compound	case	theory	remark	Gibbs energy of the eighth intermediate relative to the separated reactants (adduct, 25 °C) [kJ/mol]	Gibbs energy of the ninth transition state relative to the separated reactants (Si-O breaks, 25 °C) [kJ/mol]	Gibbs energy of the product complex relative to the separated reactants (25 °C) [kJ/mol]
aqueous-phase Si–O bond cleavage by H2O, aided by H$_{3}$PO$_{4}$, in the SiO_xN_y model cluster Si(NH$_{2}$)$_{2}$(OH)-OSiH$_{3}$	microsolvated by 3 extra waters, 1 mol/L etchant, associative route	LC-ωPBE-D3(BJ)/SMD//B3LYP-D4	this method missed its lab check	-27.3	-10.8	-56.0